Calculated properties

| Crystal | System | Functional | Si(central)–H(leaving) bond length [Å] | Imaginary frequency (absolute value) [1/cm] |
|---|---|---|---|---|
| the third transition state in the aqueous cleavage of the Si-H bond of SiHF2-H by HF2⁻ | 3 further explicit waters, etchant at 1 mol/L, associative path; at this point: Si-H breaks and H transfer | B3LYP-D4/C-PCM | 1.673 | 655 |